Simulation summary

| formula | system | theory | remark | core-level O 1s binding-energy shift (relative to its element's mean in the defect-free film, mean over the 4 sites where it's bonded to 1 In and 2 Ga) [eV] | core-level O 1s binding-energy shift (relative to its element's mean in the defect-free film, mean over the 7 sites where it's bonded to 1 In, 1 Ga and 1 Zn) [eV] |
|---|---|---|---|---|---|
| amorphous InGaZnO4 with a low mass density of 5.53 g cm⁻³ | O atom (of those within 4 Å) whose 1s level changes most at an O vacancy (charge 0) | HSE06 ΔSCF on r²SCAN geometries | not checked against measurements; a learned potential made the glass; some sites may ionize in a larger cell; some sites include a lasting rearrangement of the glass | 0.23 | -0.19 |